Calculated properties

rhombohedral AgAl4 (#166), under uniaxial strain of +1% in the [11-20] direction | r2SCAN (remark: doubtful) | DOS near EF (about ±0.2 eV): 0.292 states/eV per atom
orthorhombic Nb2PdSi2 (#71), under uniaxial strain of +0.75% in the [100] direction | HSE12s | DOS near EF (about ±0.2 eV): 0.224 states/eV per atom | E(ε) − E(0): 0.649 meV/atom | axial stress under uniaxial loading (tensile positive): 1.884 GPa